Simulation summary

a shorted capacitor of polar (Pca21) Hf0.5Zr0.5O2 (001) between Mo(110) electrodes, 8 cation planes thick, ordered alloy, at -2% biaxial strain, bcc Mo strained to fit the film, abrupt single-domain model, polarization counted from cubic fluorite, at the interface that the polarization points away from / r²SCAN+rVV10 (remark: not checked against measurements) / number of contacts from film O to electrode Mo, normalized by interface area: 19.7 per nm² / shortest contact distance between film O and electrode Mo atoms: 2.05 angstrom / average O(film)–Mo(electrode) contact distance: 2.18 angstrom / number of contacts from film Hf to electrode Mo, normalized by interface area: 13.1 per nm² / shortest contact distance between film Hf and electrode Mo atoms: 2.85 angstrom / average Hf(film)–Mo(electrode) contact distance: 3.40 angstrom